Calculated properties

1. Mo(OH)3 (P-1, triclinic): PBE density 4.16 g/cm³, cohesive energy 4.37 eV/atom, states at Fermi level 0.06 per eV per atom
2. NaNiRuB2 (F222): PBE density 5.07 g/cm³, energy above competing phases 248 meV/atom, cohesive energy 5.02 eV/atom, states at Fermi level 0.32 per eV per atom
3. MgCu2-type ScFe2: PBE density 6.18 g/cm³, energy above competing phases -115 meV/atom, cohesive energy 4.93 eV/atom, states at Fermi level 0.78 per eV per atom
4. RhNbO4 (Cmm2, orthorhombic): an optimally tuned hybrid with spin-orbit coupling computed band gap 1.61 eV
5. CrOF (P42/mmc, tetragonal): r²SCAN+rVV10 formation energy -2.69 eV per atom
6. Mg2NCl (P4/nmm, tetragonal): HSE06 computed least direct gap 2.05 eV
7. AcBi2O4I (Pmmn, orthorhombic): r²SCAN+rVV10 net magnetic moment 0.00 μB per atom
8. Co2WCl7 (Pmc21, orthorhombic): r²SCAN+U density 3.03 g/cm³, energy above competing phases 47 meV/atom
9. Sr2Cu2O5 (P4/mmm, tetragonal): PBEsol volume 12.2 Å³ per atom
10. ZrRh3B2 (P6/mmm, hexagonal): PBE net magnetic moment 0.00 μB per atom
11. Li2FeF4 (P41, tetragonal): r²SCAN+U density 3.28 g/cm³, energy above competing phases 29 meV/atom
12. Na3NiH5 (Cmcm, orthorhombic): r²SCAN formation energy -0.22 eV per atom